First-principles data

PF3/Rh(100) (1.16 nm² cell) was studied in r²SCAN+rVV10//rev-vdW-DF2, where its average E_ads at 0.9 adsorbates/nm², negative for exothermic adsorption equals -2.31 eV, its average E_ads at 1.7 adsorbates/nm², negative for exothermic adsorption equals -2.33 eV, its average E_ads at 2.6 adsorbates/nm², negative for exothermic adsorption equals -2.33 eV, its average E_ads at 3.4 adsorbates/nm², negative for exothermic adsorption equals -2.34 eV, its average E_ads at 4.3 adsorbates/nm², negative for exothermic adsorption equals -2.36 eV and its average E_ads at 5.2 adsorbates/nm², negative for exothermic adsorption equals -2.26 eV.
Within rev-vdW-DF2, an adlayer of AlCl on Al-terminated Ni2Al3(10-11) (1.21 nm² cell) (remark: not checked against measurements; lies above a mixture of thinner and denser layers in rev-vdW-DF2) is found to have an average E_ads at 4.1 adsorbates/nm², negative for exothermic adsorption of -2.05 eV.